DFT results

tetragonal Ni3PdAl4 (space group No. 123) | r2SCAN | PDOS(E_F) of nickel 3d orbitals per eV per atom of Ni 0.46 | PDOS(E_F) of palladium 4d orbitals per eV per atom of Pd 0.19 | PDOS(E_F) of aluminum 3p orbitals per eV per atom of Al 0.25
tetragonal Nb2Co2Ir (space group No. 127) | r2SCAN | 4d-projected electron count per Nb site in the occupied bands 4.3 | occupied Nb 4d band centre relative to E_F -2.97 eV | 3d-projected electron count per Co site in the occupied bands 7.8 | occupied Co 3d band centre relative to E_F -2.56 eV | 5d-projected electron count per Ir site in the occupied bands 7.9 | occupied Ir 5d band centre relative to E_F -3.10 eV
BaNiP (space group Cmce) | r2SCAN | avg. Bader vol. (Ba) 26.9 Å3 | avg. Bader vol. (Ni) 15.8 Å3 | avg. Bader vol. (P) 24.8 Å3
triclinic AgMg2WO6 (space group No. 1) | r2SCAN | 4d-projected electron count per Ag site in the occupied bands 9.5 | silver 4d band centre (filled states only, valence band top at zero) -2.94 eV | 5d-projected electron count per W site in the occupied bands 3.0 | tungsten 5d band centre (filled states only, valence band top at zero) -5.14 eV | 2p-projected electron count per O site in the occupied bands 5.1 | oxygen 2p band centre (filled states only, valence band top at zero) -3.18 eV